First-principles data

formula	space group	system	functional	remark	surface energy [J/m²]
tetragonal Pt4GaSn(101)	#123	13.7 Å thick film	HSE03	doubtful: it includes the strain energy of another functional's geometry	1.20
orthorhombic TlTaSe3(001)	#62	14.7 Å thick film	AM05	doubtful: it includes the strain energy of another functional's geometry	0.08
rhombohedral Ru2PtNiAl4(11-20)	#166	8.4 Å thick film	HSE03	doubtful: it includes the strain energy of another functional's geometry	2.01
tetragonal Pt8Al(100)	#139	12.4 Å thick film	DFT (LDA)	doubtful: it includes the strain energy of another functional's geometry	2.88